Calculations on C1 Co3 Rh1 (Pm-3m, No. 221) with DFT-PBEsol yield a net magnetization of 0.89 Bohr magnetons per atom.